First-principles data

an optimally tuned hybrid (PBE-based) predicts that α-cristobalite silicon(IV) oxide has a calculated excess of the least direct gap over the band gap, by the optimally tuned hybrid of 0.00 eV, a tuned share of exact exchange at short range of 40.1 % and a spread of the Wannier function that it's tuned on of 1.17 Å². an optimally tuned hybrid (PBE-based) predicts that sillimanite (Al2O5Si) has a calculated excess of the least direct gap over the band gap, by the optimally tuned hybrid of 0.16 eV, a tuned share of exact exchange at short range of 37.2 % and a spread of the Wannier function that it's tuned on of 0.82 Å².